Crystal, Symmetry, Case, Method, Remark, Result, experimental value
orthorhombic TaNbAsP, Imm2, +0.8% (001) biaxial strain, PET-OMAD-S (machine-learned potential), -, E_strain 1.823 meV per atom; average in-plane stress (tensile positive) 2.344 GPa, -
monoclinic As3SbSe3Te3, Cm, -, PBE, doubtful: it includes the strain energy of another functional's geometry, formation energy per atom -0.1 eV per atom, -
NaCl-type LaN, -, -2.4% strain applied along the [001] axis, PBEsol, -, E_strain 5.993 meV per atom; longitudinal stress in uniaxial tension (+) or compression (−) -4.767 GPa, -
tetragonal Cs3CoBr5, I4/mcm, ferromagnetic configuration, PBEsol+U, -, maximum site-projected spin moment 2.582 Bohr magnetons, -
tetragonal Fe6CoPt, P4/mmm, "[110] axis strained by -3.6%, remaining dimensions unchanged", PBE, -, ⟨dNN⟩ 2.468 Å; shortest bond length from Co to its first coordination sphere 2.444 Å; distance from cobalt to the furthest atom in its first coordination sphere 2.444 Å, -
monoclinic CuGaSiO4, Cc, -, r²SCAN, -, softest optical mode frequency at q = 0 (negative if unstable) 79.98 cm^-1, -
AuCuSn2, P-6m2, -1% uniaxial strain along [1-100], PBEsol, -, V/N 20 A^3/atom, -
tetragonal TaTi4C5, I4/mmm, +1.6% (100) biaxial strain, PBE, -, V/N 11 A^3/atom, -
tetragonal La2S2Te, I4/mmm, at 6 GPa, PBEsol, -, volumetric change -11.05 %, -
NbGe2, I4/mmm, -, PET-OMAD-S (machine-learned potential), -, Voigt–Reuss–Hill shear modulus 94.73 GPa; isotropic Young's modulus in the Voigt–Reuss–Hill (VRH) scheme 231.3 GPa; elastic stiffness c11 205.8 GPa; elastic stiffness c12 122.3 GPa; elastic stiffness c13 75.44 GPa; elastic stiffness c33 288.2 GPa, -
Mg2SiO4, I4/mmm, -, RPBE, -, theoretical energy band gap 3.7 eV, "Mg2SiO4 (forsterite, Pnma): band gap 7.8 eV"
rhombohedral HfSn3S8, R-3m, -1.5% strain applied along the [1-100] axis, PBE, -, mean transverse strain ε_trans 0.356 %, -